{"compound": "Zr-Ta-Ga compound ZrTa3Ga2", "space_group": "Fmm2, orthorhombic", "system": "(110) slab, 4.5 Å thick", "method": "HISS", "remark": "doubtful: it includes the strain energy of another functional's geometry", "γ_surf [J/m2]": 2.30}
{"compound": "Te (tellurium)", "space_group": "P212121, orthorhombic", "system": "(010) slab, 8.5 Å thick", "measured": "Te (P3121): electron affinity = 4.6 eV", "method": "HSE06", "electron affinity χ [eV]": 4.15}
{"compound": "barium scandium hafnium oxide (BaSc2HfO6)", "space_group": "Pmc21, orthorhombic", "system": "neutral antisite Sc on the Ba sublattice (Sc_Ba), 40-atom simulation cell", "method": "PBEsol", "theoretical largest energy gap near the Fermi level [eV]": 3.647, "theoretical HOMO-LUMO energy gap ΔE_HL [eV]": 0.000}
{"compound": "Mg2Si2P3As", "space_group": "C2", "system": "Sb substituting for P (site 2 of 2), 1 in 12", "method": "HSE06", "theoretical largest energy gap near the Fermi level [eV]": 1.813, "theoretical HOMO-LUMO energy gap ΔE_HL [eV]": 1.813}
{"compound": "Mg-Ag-Al compound MgAg6Al", "space_group": "P4/mmm, tetragonal", "system": "neutral Al monovacancy (V_Al), 32-atom simulation cell", "method": "r2SCAN+D3(BJ)-ATM", "DOS within ~0.4 eV of E_F [states/eV per atom]": 0.278}
{"compound": "RhSrGeSi2", "space_group": "I4mm, tetragonal", "system": "neutral Sr monovacancy (V_Sr), 25-atom supercell, elemental reference states", "method": "HSE06", "remark": "doubtful: it includes the strain energy of another functional's geometry", "E_f [eV]": 3.75}
{"compound": "HfBaAs2O8", "space_group": "P-3, trigonal", "system": "Sb atom occupying an As lattice site (Sb_As), 1 in every 6 substituted", "method": "HSE06", "remark": "doubtful: it includes the strain energy of another functional's geometry", "substitution energy E_sub [eV]": 1.28}
{"compound": "Y2SnN", "space_group": "P63/mmc", "system": "(11-20) surface, 8.7 Å film", "method": "vdW-DF3-opt2", "remark": "doubtful: it includes the strain energy of another functional's geometry", "γ_surf [J/m2]": 1.38}
{"compound": "Pt-Zn compound PtZn3", "space_group": "C2/m, monoclinic", "system": "neutral Zn monovacancy (V_Zn) (site 2 of 3), 32-atom simulation cell", "method": "BEEF-vdW", "DOS within ~0.4 eV of E_F [states/eV per atom]": 0.308}
{"compound": "CoAsO4", "space_group": "Imma", "system": "(110) surface, 8.0 Å film", "method": "HSE12", "theoretical band gap E_g [eV]": 4.19}
{"compound": "1T-ZrTe2", "space_group": "P-3m1", "method": "LDA", "remark": "doubtful", "DOS within ~0.4 eV of E_F [states/eV per atom]": 0.318}
{"compound": "Mg-Ga-Al compound MgGa6Al", "space_group": "P4/mmm, tetragonal", "system": "neutral Mg monovacancy (V_Mg), 32-atom supercell, elemental reference states", "method": "r²SCAN", "E_f [eV]": 0.37}
{"compound": "Ag-Al compound AgAl5", "space_group": "P-3m1, trigonal", "method": "r²SCAN", "cell volume per atom [Å3/atom]": 16.1}
{"compound": "iron cobalt silicide (FeCo3Si4)", "space_group": "R3, rhombohedral", "system": "Ga atom occupying a Si lattice site (Ga_Si) (next to 6 Co, 1 Fe and 6 Si), 1 in every 16 substituted", "method": "r²SCAN", "DOS within ~0.4 eV of E_F [states/eV per atom]": 0.371, "spin polarization ratio near the Fermi energy [%]": -16.16, "net spin magnetic moment per cell [μ_B]": 8.893, "highest spin magnetic moment among all atomic sites [μ_B]": 0.953}
{"compound": "GaAlSeS", "space_group": "P3m1", "method": "LDA", "orientationally averaged effective hole mass (harmonic average) [m0]": 0.387, "Hill shear modulus [GPa]": 18.95, "Hill-averaged Young's modulus [GPa]": 47.73, "elastic stiffness coefficient c11 [GPa]": 109.5, "elastic stiffness coefficient c12 [GPa]": 29.10}
{"compound": "Ca-Ag compound Ca2Ag", "space_group": "I4/mmm, tetragonal", "system": "Au atom occupying an Ag lattice site (Au_Ag), 1 in every 9 substituted", "method": "PBEsol", "DOS within ~0.4 eV of E_F [states/eV per atom]": 0.829}
{"compound": "Mg2PN3", "space_group": "Cmc21, orthorhombic", "system": "Co atom occupying a P lattice site (Co_P), doped with 25% cobalt", "method": "DD-r2SCANH", "theoretical HOMO-LUMO energy gap ΔE_HL [eV]": 3.191}
{"compound": "lanthanum zinc oxide (La3ZnO)", "space_group": "Imma, orthorhombic", "method": "LDA", "DOS within ~0.4 eV of E_F [states/eV per atom]": 0.684}
{"compound": "LaAgIn5", "space_group": "P4/mmm", "system": "neutral In interstitial, 28-atom cell", "method": "MS0", "DOS within ~0.4 eV of E_F [states/eV per atom]": 0.421}
{"compound": "Pd-Fe compound PdFe6", "space_group": "C2/m, monoclinic", "method": "SCAN+rVV10", "DOS within ~0.4 eV of E_F [states/eV per atom]": 0.582, "spin polarization ratio near the Fermi energy [%]": -52.23, "highest spin magnetic moment among all atomic sites [μ_B]": 2.824}
{"compound": "Sn2Ge4SeTe5", "space_group": "Pm, monoclinic", "method": "r²SCAN", "theoretical HOMO-LUMO energy gap ΔE_HL [eV]": 0.111}
{"compound": "SbP5 (001) surface", "space_group": "P21/m, monoclinic", "system": "5.4 Å thick", "method": "HSE06", "valence band maximum below the vacuum level [eV]": 5.39}
{"compound": "Cd6Pb2Se5Te3", "space_group": "P1, triclinic", "system": "neutral antisite Cd on the Te sublattice (Cd_Te) (site 3 of 3), 32-atom simulation cell", "method": "r²SCAN", "mean radial shift ⟨Δr⟩ of the defect's first neighbours (negative if inward) [angstrom]": -0.036, "displacement d_max of the most displaced host atom [angstrom]": 1.370}
{"compound": "Ag9Cu", "space_group": "Pmmm", "method": "r²SCAN", "unit-cell parameter a [angstrom]": 2.855, "cell length b [angstrom]": 4.021, "lattice constant c [angstrom]": 14.58}
{"compound": "Al5Ga3As6Sb2", "space_group": "Cm, monoclinic", "system": "Te atom occupying a Sb lattice site (Te_Sb) (next to 3 Al and 1 Ga), 1 in every 6 substituted", "method": "PBEsol", "remark": "doubtful", "substitution energy E_sub [eV]": 0.01}
{"compound": "Ti-Mn-Ga compound TiMn2Ga3", "space_group": "Cmmm, orthorhombic", "method": "MACE-MPA-0 (machine-learned potential)", "Hill shear modulus [GPa]": 62.66, "Hill-averaged Young's modulus [GPa]": 158.1, "Hill-averaged Poisson ratio": 0.262, "polycrystalline longitudinal sound velocity [km/s]": 5.264, "speed of sound (shear waves, polycrystal) [km/s]": 2.991, "elastic Debye temperature θ_D [K]": 406.0}
{"compound": "barium lanthanum tantalum oxide (Ba2LaTaO6)", "space_group": "R-3, rhombohedral", "system": "Fe atom occupying a Ta lattice site (Fe_Ta), 1 in every 4 substituted", "method": "r2SCAN+rVV10", "net spin magnetic moment per cell [μ_B]": 3, "highest spin magnetic moment among all atomic sites [μ_B]": 2.606}
{"compound": "cadmium mercury zinc sulfide (Cd2HgZn2S5)", "space_group": "Cm, monoclinic", "system": "neutral Zn monovacancy (V_Zn) (site 2 of 2), 30-atom simulation cell", "method": "HSE06", "remark": "doubtful: the moment doesn't fit the electron count, so bands are partly filled on this k-mesh", "theoretical largest energy gap near the Fermi level [eV]": 1.952, "theoretical HOMO-LUMO energy gap ΔE_HL [eV]": 0.000, "net spin magnetic moment per cell [μ_B]": 0.500, "highest spin magnetic moment among all atomic sites [μ_B]": 0.152}
{"compound": "TaIr2Cu", "space_group": "I4/mmm", "system": "(100) surface, 7.9 Å film", "method": "HSE06", "remark": "doubtful", "DOS within ~0.2 eV of E_F [states/eV per atom]": 0.476}
{"compound": "Ru-Ir-Cu-Al compound Ru3Ir2Cu2Al3", "space_group": "P-1, triclinic", "system": "neutral Ir monovacancy (V_Ir), 30-atom simulation cell", "method": "r²SCAN", "DOS within ~0.4 eV of E_F [states/eV per atom]": 0.839}
{"compound": "BaRhPt2Ga4", "space_group": "R-3m", "system": "Pd substituting for Rh, 1 in 4", "method": "PBEsol", "substitution energy E_sub [eV]": 0.05}
{"compound": "scandium hafnium nitride (Sc2Hf2N3)", "space_group": "P-1, triclinic", "method": "PBEsol", "DOS within ~0.4 eV of E_F [states/eV per atom]": 0.312}